DFT results

## CdO₂ (space group Pnnm)
hybrid DFT (HSE06) results
calculated Eg (direct): 2.88 eV
calculated E_gap with SO coupling: 2.68 eV